r2SCAN+rVV10 gives a top Ga atom (originally bonded to 5 F) carrying 1 PMe3 on glassy GaF<sub>3</sub> (1.39 nm² supercell) (remark: a state may be metastable; one site of one small amorphous model) an atoms-in-molecules (AIM) Bader charge of Ga of 1.89 e, a total Bader charge of the ligands of 0.51 e, an outward relaxation of the Ga atom of 0.24 Å, a minimum bond length of the Ga atom to the surface of 1.85 Å and a residual coordination number of the Ga atom to the surface of 3.

r²SCAN predicts that a substitutional gallium impurity at the tantalum site (Ga<sub>Ta</sub>) in Aurivillius-phase strontium bismuth tantalate (#36) (remark: this charge state isn't settled) has a gallium Bader net charge at a total defect charge of +2 of 2.01 e and a gallium Bader net charge at a total defect charge of +1 of 2.03 e.